Calculations on the (100) surface of La4AsSe3 (space group I4/mmm) (ending in La4AsSe3 over La4AsSe3) with r²SCAN+rVV10 yield a perpendicular relaxation of the outermost selenium atoms away from the slab's central plane of 0.10 Å, a perpendicular relaxation of the outermost lanthanum atoms away from the slab's central plane of -0.15 Å and a perpendicular relaxation of the outermost arsenic atoms away from the slab's central plane of 0.05 Å.